* Ni5GaB2 (Immm): r²SCAN avg. Bader vol. (Ni) 10.6 Å^3, avg. Bader vol. (Ga) 12.6 Å^3, avg. Bader vol. (B) 7.2 Å^3
* Si<sub>3</sub>Sr<sub>2</sub>Zn<sub>5</sub> (P4mm): r²SCAN avg. Bader vol. (Sr) 18.1 Å^3, avg. Bader vol. (Zn) 17.3 Å^3, avg. Bader vol. (Si) 22.7 Å^3
* C<sub>16</sub>H<sub>14</sub>O<sub>4</sub> (P-1): r2SCAN+rVV10 avg. Bader vol. (C) 8.7 Å^3, avg. Bader vol. (H) 5.8 Å^3, avg. Bader vol. (O) 16.4 Å^3
* S<sub>3</sub>TeZr<sub>2</sub> (C2/m): r2SCAN+rVV10 avg. Bader vol. (Zr) 13.0 Å^3, avg. Bader vol. (Te) 38.2 Å^3, avg. Bader vol. (S) 29.6 Å^3
* Ag<sub>2</sub>Cl<sub>4</sub>CsTl (I222): r2SCAN+rVV10 avg. Bader vol. (Cs) 33.5 Å^3, avg. Bader vol. (Tl) 31.2 Å^3, avg. Bader vol. (Ag) 24.4 Å^3, avg. Bader vol. (Cl) 29.9 Å^3
* Ta4ZnC3 (P63/mmc): r²SCAN avg. Bader vol. (Ta) 12.5 Å^3, avg. Bader vol. (Zn) 17.6 Å^3, avg. Bader vol. (C) 11.3 Å^3
* In<sub>4</sub>Ir<sub>2</sub>Sc<sub>5</sub> (Pbam): r²SCAN avg. Bader vol. (Sc) 11.9 Å^3, avg. Bader vol. (Ir) 26.7 Å^3, avg. Bader vol. (In) 28.1 Å^3
* MgPt<sub>2</sub>Sc (P4/mmm): r²SCAN avg. Bader vol. (Sc) 9.8 Å^3, avg. Bader vol. (Mg) 5.3 Å^3, avg. Bader vol. (Pt) 25.7 Å^3
* CsF<sub>7</sub>Sb<sub>2</sub> (C2/c): r²SCAN avg. Bader vol. (Cs) 34.3 Å^3, avg. Bader vol. (Sb) 20.8 Å^3, avg. Bader vol. (F) 16.0 Å^3
* Ca<sub>3</sub>Ru<sub>4</sub>Sn<sub>4</sub> (I-43m): r²SCAN avg. Bader vol. (Ca) 15.6 Å^3, avg. Bader vol. (Ru) 21.9 Å^3, avg. Bader vol. (Sn) 30.1 Å^3
* Ge<sub>2</sub>Na<sub>2</sub>Se<sub>6</sub>Zn (I4/mcm): r2SCAN+rVV10 avg. Bader vol. (Na) 10.8 Å^3, avg. Bader vol. (Zn) 14.3 Å^3, avg. Bader vol. (Ge) 14.8 Å^3, avg. Bader vol. (Se) 35.4 Å^3
* Co<sub>5</sub>Ni<sub>4</sub>Pt (P1): r²SCAN avg. Bader vol. (Co) 10.5 Å^3, avg. Bader vol. (Ni) 10.7 Å^3, avg. Bader vol. (Pt) 16.6 Å^3